Calculated properties

crystal	space group	functional	calculated direct–fundamental quasiparticle gap difference (G₀W₀, electron–hole interaction neglected) [eV]
elpasolite Cl<sub>6</sub>Cs<sub>2</sub>KSc	-	G₀W₀@r2SCAN	0.00
AgBa<sub>2</sub>F<sub>7</sub>	C2/m	G₀W₀@r2SCAN	0.00
SrHfSeS2	Pnma	G₀W₀@r2SCAN	0.00
baddeleyite-type niobium oxynitride	P2<sub>1</sub>/c	G₀W₀@r2SCAN	0.17
FHNa<sub>6</sub>Se<sub>2</sub>	Fm-3m	G₀W₀@r2SCAN	0.23
Cs<sub>2</sub>LiO<sub>4</sub>V	Cmc2<sub>1</sub>	G₀W₀@r2SCAN	0.08
Br<sub>6</sub>Hg<sub>3</sub>Te<sub>2</sub>Zr	R-3m	G₀W₀@r2SCAN	0.05
silver tricyanomethanide (AgC<sub>4</sub>N<sub>3</sub>)	R-3c	G₀W₀@r2SCAN	0.00
(NH4)3Si4H8Cl3	P2	G₀W₀@r2SCAN	0.00
CsGaS<sub>2</sub>-mC16	C2/c	G₀W₀@r2SCAN	0.06
Cl<sub>6</sub>NaPPd	P-1	G₀W₀@r2SCAN	0.04
F<sub>5</sub>Hg<sub>2</sub>OTa	P1	G₀W₀@r2SCAN	0.15
Ga<sub>2</sub>Mg<sub>2</sub>O<sub>5</sub>	C2/m	G₀W₀@r2SCAN	0.00
F<sub>2</sub>KN<sub>3</sub>P<sub>2</sub>	P31m	G₀W₀@r2SCAN	0.59
AlO<sub>3</sub>Sb	R-3	G₀W₀@r2SCAN	0.83
ordered Cd<sub>0.5</sub>Zn<sub>0.5</sub>S<sub>2</sub>C<sub>2</sub>N<sub>2</sub>	C2	G₀W₀@r2SCAN	0.00